NaLiCdO2 (P3m1), +1.5% biaxial strain parallel to (11-20); r²SCAN; strain normal to the (11-20) plane -1.060 %
RuNi2Cu (P-6m2), +0.5% biaxial strain parallel to (11-20); r²SCAN; strain normal to the (11-20) plane -0.398 %
W2MoGeC4 (P3m1), -0.5% biaxial strain parallel to (11-20); r²SCAN; strain normal to the (11-20) plane 0.574 %
GaInAsSb (P3m1), +1.5% biaxial strain in the (11-20) plane; r²SCAN; strain normal to the (11-20) plane -0.929 %